amorphous InGaZnO4 cooled from the melt at 3 K/ps, O atom (neighbours Ga at 1.89 Å (which has 4 O), Ga at 1.94 Å (4 O), Zn at 2.05 Å (4 O), Zn at 2.12 Å (4 O); 1.91 Å from the defect) at an O vacancy (charge +1; the missing O was bonded to 1 In, 1 Ga and 1 Zn; nearest metals Ga at 1.6 Å, Zn at 1.8 Å, In at 2.0 Å, Zn at 3.4 Å and In at 3.4 Å) by LAK on r2SCAN geometries (remark: not checked against measurements; a learned potential made the glass; this form is never the stable one in HSE06) => isotropic ¹⁷O hyperfine coupling -116 MHz, principal ¹⁷O hyperfine value (smallest in size) -104 MHz, principal ¹⁷O hyperfine value (middle in size) -104 MHz, principal ¹⁷O hyperfine value (largest in size) -139 MHz
Ru in place of one Rh atom 4.3 Å below the Rh(111) surface by rev-vdW-DF2 => height of Ru above the clean surface's top atoms -4.33 Å, displacement of Ru from the lattice site 0.01 Å, distance from Ru to the nearest Rh 2.66 Å, Bader charge of Ru 0.22 e, largest displacement of a host atom 0.02 Å
freestanding (010)-oriented HfO2 thin film 8 cation layers thick, cut from the ferroelectric orthorhombic Pca2_1 phase, c as the polar axis, 2 O removed from each side per 26 Å² cell, 2 F added for every O removed by r2SCAN+rVV10 (remark: the same calculation in HSE06 missed its lab check; the k-mesh can miss a band edge) => ionisation energy (from the bulk band edge, mean of both faces) 7.74 eV
amorphous Si3N4 with 4.3 NH2 and 4.3 NH per nm², reaction N-H* + HfCl4 → N-HfCl3* + HCl at a full inhibitor layer of CF3COOH (bound by CF3COOH + NH2* → C2O2F3* + NH3; 3.4 per nm²), 1.16 nm² cell by rev-vdW-DF2//r2SCAN+rVV10 (remark: not checked against measurements; its edge-sharing tetrahedra may be unusually reactive; one patch of a glass that a learned potential made; the slab has a lower form) => reaction energy (from the separated reactants to the adsorbed products) 0.53 eV, reaction energy (from the separated reactants to the separated products) 0.37 eV
NO surface species on a CoSi2(111) slab with silicon termination by optB88-vdW//rev-vdW-DF2 (remark: the same calculation in rev-vdW-DF2 missed its lab check on binding energies) => harmonic free energy of adsorption at 10 Pa (200 °C) -0.47 eV, harmonic free energy of adsorption at 10 Pa (300 °C) -0.21 eV, harmonic free energy of adsorption at 10 Pa (400 °C) 0.05 eV
wurtzite GaN [P63mc], W on Ga's site, charge +3, no free-carrier scattering, 1e20 defects/cm³, averaged over directions by HSE06 (partly with r2SCAN force constants) + T-matrix and Boltzmann transport (remark: the same calculation in r2SCAN missed its lab check on dopants that give free carriers; the defect's scattering is probably a little low; from a small supercell, whose images affect the defect strongly) => lattice thermal conductivity at 200 K 130 W/(m K), lattice thermal conductivity at 400 K 71.0 W/(m K), lattice thermal conductivity at 600 K 51.8 W/(m K)
Cu_1/α-MoO3(010) (adatom on the bare support), no reaction with the surface by r2SCAN+rVV10 (remark: this method missed its lab check; the program warned about an electronic state) => binding energy against the free atom (positive if bound) 3.03 eV
amorphous InGaZnO_x (In/Ga/Zn molar ratio 10/1/1), O atom (bonded to 3 In at 2.06 to 2.11 Å) (the lower in coupling of 2 such), melt-quench model no. 1, without defects by r2SCAN with semicore states (remark: such values missed their lab check; a learned potential made the glass) => quadrupole coupling C_Q of ¹⁷O 5.16 MHz